Computed values

- pristine (10-10) facet of β-phase Si3N4, Br atom (bonded to Si of the surface) of reacted HBr (split into Br (on Si) and H (on N)), coverage 0.76 per nm²: PBEsol ΔSCF on r2SCAN+rVV10 geometries (remark: not checked against measurements; other products may be lower) Br 3d5/2 binding energy shift relative to Br bonded to H in gas-phase HBr -1.84 eV